First-principles data

formula  space group  system  functional  remark  result
CuNi  P-6m2  at 7.5 GPa  DFT-PBE  -  change in cell volume -3.942 %
FePt2Li  P4/mmm  -  DFT-PBEsol  not the ground state; without LO-TO splitting  highest Γ-point phonon frequency 438 cm-1